DFT results

Task: estimate the r2SCAN on r2SCAN+rVV10 geometries result for a free-standing (101) slab of polar orthorhombic (Pca21) HfO2 with 8 cation layers (polar axis c, with 2 H2O taken up on each face and 1 × (H⁺ taken off on the positive face and H⁺ added on the negative face) per 36 Å² cell) (remark: not checked against measurements; sensitive to the arrangement of H).
Answer: vacuum level offset ΔE_vac (positive polar face minus negative polar face) 1.46 eV

Task: estimate the LDA on r2SCAN+rVV10 geometries result for a free-standing (101) slab of polar orthorhombic (Pca21) Hf0.5Zr0.5O2 with 6 cation layers (polar axis c, Hf and Zr in alternate planes, with 1 × (OH⁻ added on the positive face and H⁺ added on the negative face) per 37 Å² cell) (remark: not checked against measurements; sensitive to the arrangement of H).
Answer: vacuum level offset ΔE_vac (positive polar face minus negative polar face) -0.02 eV

Task: estimate the LDA on r2SCAN+rVV10 geometries result for a free-standing (001) slab of polar orthorhombic (Pca21) ZrO2 with 6 cation layers (polar axis c, with 2 H2O taken up on each face per 27 Å² cell, faces named by its polarization as cut) (remark: not checked against measurements; the film left that phase as it relaxed, and what it became depends on the search; sensitive to the arrangement of H).
Answer: vacuum level offset ΔE_vac (positive polar face minus negative polar face) -0.35 eV